{"formula": "Al1 Au2 Sr2 (1 0 0)", "sg": "Fdd2, No. 43", "case": "film 5.4 angstroms in thickness", "xc": "HSEsol", "average DOS within approximately ±0.2 eV of the Fermi level [states/eV per atom]": 0.647}
{"formula": "Se2 Te1 Zn3", "sg": "P3m1, No. 156", "case": "neutral Cu in an interstitial position (Cu_i), 24-atom simulation cell, with respect to the elemental phases", "xc": "r2SCAN meta-GGA", "formation enthalpy [eV]": 2.57}
{"formula": "Nb2GaC MAX phase", "xc": "HSE12", "average DOS within approximately ±0.4 eV of the Fermi level [states/eV per atom]": 0.288}
{"formula": "Ir4 Ni1 Rh5 (1 1 0)", "sg": "P4/mmm, No. 123", "case": "film 7.6 angstroms in thickness", "xc": "r2SCAN meta-GGA", "magnetic moment [μ_B/atom]": 0.20}
{"formula": "Cu3 Fe2 Ni3 Pt2", "sg": "Pm, No. 6", "xc": "rMS-RPBEl", "magnetic moment [μ_B/atom]": 0.77}
{"formula": "Ga4 Mn1 Ru5 (1 0 1)", "sg": "P4/mmm, No. 123", "case": "film 11.7 angstroms in thickness", "xc": "r2SCAN+rVV10", "remark": "doubtful", "average DOS within approximately ±0.2 eV of the Fermi level [states/eV per atom]": 0.643, "spin polarisation of the electronic states near the Fermi level [%]": 20.11, "largest local spin magnetic moment μ_spin [Bohr magnetons]": 3.766}
{"formula": "Eu1 Zn1", "sg": "P4/mmm, No. 123", "case": "neutral antisite Eu on the Zn sublattice (Eu_Zn), Zn-rich case, periodic cell with 32 atoms", "xc": "SevenNet-0 (machine-learned potential)", "formation enthalpy [eV]": 1.64}
{"formula": "Ni2CuIn2", "sg": "P3m1", "xc": "r2SCAN meta-GGA", "formation enthalpy [eV atom⁻¹]": -0.07}
{"formula": "Co2AgAl2", "sg": "R3m", "case": "Ga substituting for Al (next to 3 Ag, 6 Al and 3 Co), 1 in 14", "xc": "GGA-PBEsol", "average DOS within approximately ±0.4 eV of the Fermi level [states/eV per atom]": 0.856, "spin polarisation of the electronic states near the Fermi level [%]": -38.17, "net μ_spin per cell [Bohr magnetons]": 10.84, "largest local spin magnetic moment μ_spin [Bohr magnetons]": 1.109}
{"formula": "Mn1 N1 Si1 Y1", "case": "thin film exposing the (100) face, approximately 7 Å thick, indexed in the ordered unit cell, with Co on the outermost Mn sites", "xc": "GGA-PBEsol", "magnetic moment [μ_B/atom]": 0.25}
{"formula": "Cu1 Hf1 Pt2", "sg": "I4/mmm, No. 139", "xc": "r2SCAN+SOC", "theoretical band-gap energy [eV]": 0.00}
{"formula": "Ti8Si", "sg": "I4/mmm", "case": "(100) surface, 8.6 Å film", "xc": "WC", "remark": "doubtful: it includes the strain energy of another functional's geometry", "surface formation energy [J m-2]": 2.31}
{"formula": "TiMo", "sg": "Pmmn", "case": "(010) surface, 14.1 Å film", "xc": "r2SCAN meta-GGA", "workfunction [eV]": 3.44}
{"formula": "F6 In1 La1", "sg": "Fm-3m, No. 225", "case": "neutral La self-interstitial (La_i), cell size N_atoms = 32", "xc": "HSE06 hybrid DFT", "theoretical maximum bandgap in the neighbourhood of the Fermi energy [eV]": 6.112, "theoretical gap between the highest occupied and lowest unoccupied levels [eV]": 0.000, "net μ_spin per cell [Bohr magnetons]": 3, "largest local spin magnetic moment μ_spin [Bohr magnetons]": 0.181}
{"formula": "Ba6 F2 N1 O3", "sg": "C2/m, No. 12", "xc": "vdW-DF3-opt2", "average DOS within approximately ±0.4 eV of the Fermi level [states/eV per atom]": 0.199}
{"formula": "Co3 Ta1 Ti2", "sg": "P4/mmm, No. 123", "case": "Hf at the Ti position (Hf_Ti), substitution level 1/8", "xc": "MS-PBEl", "remark": "doubtful: the cells may be in different spin or electronic states, so their differences needn't come from the stated change", "average DOS within approximately ±0.4 eV of the Fermi level [states/eV per atom]": 0.718, "spin polarisation of the electronic states near the Fermi level [%]": 26.39, "net μ_spin per cell [Bohr magnetons]": 11.31, "largest local spin magnetic moment μ_spin [Bohr magnetons]": 1.198}
{"formula": "Cu6 Ir1", "sg": "P-1, No. 2", "xc": "GGA-PBEsol", "mean atomic volume [Å3/atom]": 11.8}
{"formula": "Cr1 H6 K3", "sg": "Fm-3m, No. 225", "xc": "MACE-MPA-0 (machine-learned potential)", "polycrystalline longitudinal sound velocity [km/s]": 5.361, "isotropic aggregate V_S [km/s]": 3.124, "elastic Debye temperature θ_D [K]": 417.8}
{"formula": "Ag2 Ge1 Pd1 Si2 Y3", "sg": "Amm2, No. 38", "xc": "r2SCAN meta-GGA", "mean separation ⟨d⟩ between palladium and its 12 closest neighbors [angstrom]": 3.014}
{"formula": "Br2 I1 Tl1", "sg": "P63/mmc, No. 194", "case": "Te at the I position (Te_I), substitution level 1/8", "xc": "SCAN+rVV10", "net μ_spin per cell [Bohr magnetons]": 1, "largest local spin magnetic moment μ_spin [Bohr magnetons]": 0.462}
{"formula": "Br18 Mg3 Mn2 Sn1", "sg": "P-1, No. 2", "xc": "MACE-MPA-0 (machine-learned potential)", "mean atomic volume [Å3/atom]": 28.7}
{"formula": "Au2 Pd1 (10-11)", "sg": "R-3m, No. 166", "case": "film 6.1 angstroms in thickness", "xc": "GGA-PBEsol", "surface formation energy [J m-2]": 1.53}
{"formula": "Al2 Ga5 P4 Sb3", "sg": "Cm, No. 8", "case": "S at the Sb position (S_Sb) (site 2 of 3), substitution level 1/9", "xc": "r2SCAN+D3(BJ)-ATM", "theoretical gap between the highest occupied and lowest unoccupied levels [eV]": 0.000}
{"formula": "Y3RhPd2InSn2", "sg": "Amm2", "case": "(110) surface, 7.1 Å film", "xc": "GGA-PBEsol", "surface formation energy [J m-2]": 1.46}
{"formula": "Al9 Hf2 Sc1", "sg": "P4/mmm, No. 123", "case": "neutral B in an interstitial position (B_i), cell size N_atoms = 24", "xc": "r2SCAN meta-GGA", "maximum atomic displacement in the host lattice [angstrom]": 0.179}
{"formula": "ordered BaNa0.5Li0.5TeF", "sg": "P-4m2, No. 115", "xc": "GGA-PBEsol", "theoretical band-gap energy [eV]": 2.69}
{"formula": "C2 N2 Nb1 Zr3", "sg": "R-3m, No. 166", "xc": "GGA-PBEsol", "average DOS within approximately ±0.2 eV of the Fermi level [states/eV per atom]": 0.312, "Voigt–Reuss–Hill shear modulus [GPa]": 184.4, "isotropic Young's modulus in the Voigt–Reuss–Hill (VRH) scheme [GPa]": 451.1, "elastic modulus C11 [GPa]": 507.7, "elastic modulus C12 [GPa]": 132.2, "elastic modulus C13 [GPa]": 171.8}
{"formula": "Bi3 In4", "sg": "R-3, No. 148", "xc": "HSE06 hybrid DFT", "average DOS within approximately ±0.4 eV of the Fermi level [states/eV per atom]": 0.401}
{"formula": "V4AuAlC2", "sg": "P-6m2", "case": "neutral Al vacancy, 32-atom cell", "xc": "r2SCAN meta-GGA", "mean outward displacement of first-shell atoms from the defect site [angstrom]": -0.011, "maximum atomic displacement in the host lattice [angstrom]": 0.070}
{"formula": "As1 Cu1 Sr1", "case": "thin film exposing the (11-20) face, approximately 8 Å thick, indexed in the ordered unit cell, with P on the outermost As sites", "xc": "HISS", "theoretical minimum direct band gap [eV]": 1.161}
{"formula": "Ge1 O5 Sr3", "sg": "I4/mcm, No. 140", "xc": "HSE06 hybrid DFT", "theoretical maximum bandgap in the neighbourhood of the Fermi energy [eV]": 4.415, "theoretical gap between the highest occupied and lowest unoccupied levels [eV]": 4.415}
{"formula": "Co1 Ni1 Zr2", "sg": "P21/m, No. 11", "case": "Al at the Co position (Al_Co), doped with 25% aluminum", "xc": "LAK", "average DOS within approximately ±0.4 eV of the Fermi level [states/eV per atom]": 0.699}